gaseous AlMeI2 (name: diiodo(methyl)aluminium) was studied in r²SCAN-D4//ωB97X-D3(BJ), where its adiabatic ionization energy equals 8.95 eV. gaseous FeH2(CO)4 (name: tetracarbonyldihydridoiron) was studied in B2GP-PLYP-D3(BJ)//ωB97X-D3(BJ) (remark: not checked against measurements; a ground state's spin is unsure), where its adiabatic ionization energy (the cation is rearranged) equals 8.98 eV. Within ωB97M-V//ωB97X-D3(BJ), gaseous Ir(CO)(py) (name: carbonyl(pyridine)iridium) (remark: not checked against measurements) is found to have an adiabatic ionization energy of 6.94 eV. gaseous GeOI2 (name: diiodooxogermanium) was studied in PBE0-D3(BJ)//ωB97X-D3(BJ) (remark: not checked against measurements), where its adiabatic ionization energy equals 9.38 eV and its adiabatic electron affinity equals 2.75 eV. Within r²SCAN-D4//ωB97X-D3(BJ), gaseous BCl2(NMe2) (name: dichloro(dimethylamino)borane) (remark: not checked against measurements) is found to have an adiabatic ionization energy of 8.83 eV. gaseous SiHFI (name: fluoroiodosilyl radical) was studied in r²SCAN-D4//ωB97X-D3(BJ), where its adiabatic ionization energy equals 7.86 eV. Within ωB97M-V//ωB97X-D3(BJ), gaseous Co(NO)(CNMe) (name: (methyl isocyanide)(nitrosyl)cobalt) (remark: not checked against measurements; spin-contaminated; a ground state's spin is unsure) is found to have an adiabatic ionization energy of 6.09 eV. Within r²SCAN-D4//ωB97X-D3(BJ), gaseous Ni(CO)4 (name: tetracarbonylnickel) (remark: the double hybrid and the other functionals disagree) is found to have an adiabatic ionization energy of 8.90 eV.